DFT results

When Ti₂GeSi [Pmma, #51] is calculated with HSE12+SOC, the volume per atom is 17 Å3/atom.

We ran hybrid DFT (HSE06) on Au₂KP₂ [I4/mmm, #139] and found that its volume per atom is 20 Å3/atom.

We ran DFT (r2SCAN) on ScYSrTe₄ [P2/m, #10] ((001) plane strained biaxially by +0.8%) and found that its volume per atom is 36 Å3/atom.

We ran BEEF-vdW on Bi₃Ca₂ [C2/m, #12] and found that its volume per atom is 34 Å3/atom.

When HfV3P2 [I4mm] is calculated with DFT (r2SCAN), the volume per atom is 14 Å3/atom.

When InPdTiMg [P4mm, #99] is calculated with DFT (r2SCAN), the volume per atom is 18 Å3/atom.

We ran EAM (force field) on AgZrMg [P4/nmm, #129] (remark: doubtful: it relaxed to a cell whose proportions differ from the given one's by over 8%) and found that its volume per atom is 21 Å3/atom.

We ran HSEsol on Al₃PtTa₂ [R-3m, #166] and found that its volume per atom is 15 Å3/atom.

When SnB [R3m, #160] is calculated with hybrid DFT (HSE06), the volume per atom is 16 Å3/atom.

We ran PET-MAD-S 1.6 (machine-learned potential) on PtCu₂Ag [Ama2, #40] and found that its volume per atom is 14 Å3/atom.

We ran DFT (r2SCAN) on AlGa₄P₄Sb [Imm2, #44] ((001) plane strained biaxially by -3%) and found that its volume per atom is 21 Å3/atom.

We ran DFT (PBEsol) on BaZn2O3 [Immm] and found that its volume per atom is 13 Å3/atom.

We ran hybrid DFT (HSE06) on ZnIr₂V [P4/mmm, #123] ((001) plane strained biaxially by -1%) and found that its volume per atom is 14 Å3/atom.

We ran DFT (PBEsol) on Au₂RbKCs₂P₂ [Pm, #6] and found that its volume per atom is 31 Å3/atom.

When Co₂SbAsS₂ [P2₁, #4] (uniaxial strain ε = +1% along [001]) is calculated with PET-OMat-S+D3(BJ) (machine-learned potential), the volume per atom is 15 Å3/atom.

When Al₄Ga₄P₃As₅ [Cm, #8] is calculated with PBE0, the volume per atom is 22 Å3/atom.